First-principles data

MACE-MPA-0 (machine-learned potential) run on tetragonal Mo5TiSi4 in P4/mmm finished: c44 = 44.82 GPa, Poisson's ratio (Voigt–Reuss–Hill average) = 0.354, longitudinal wave speed cL in a polycrystal = 6.255 km s⁻¹, speed of sound (shear waves, polycrystal) = 2.974 km s⁻¹, Debye temperature (elastic) = 408.3 K
r²SCAN run on BaCaZnTe3 in Cmcm, +6.75% shear strain between [001] and [100] (remark: without LO-TO splitting) finished: highest optical phonon frequency at Γ = 204 cm⁻¹